First-principles data

- HfSnS2Te2 in P3m1, +2% uniaxial strain along [11-20]: rVV10 computed band-gap energy 0.0 eV